First-principles data

We ran PBE on trigonal AuSbAsI (P3m1) (at 2 GPa) and found that its density of states within about 0.4 eV of the Fermi energy is 0.461 states/eV per atom.